- triclinic BaCuAgSnS3Se (P1): PBEsol+D3(BJ) (remark: doubtful: it includes the strain energy of another functional's geometry) energy of mixing from BaAg2SnS3Se and BaCu2SnS3Se in the P1 structure 5.721 meV/atom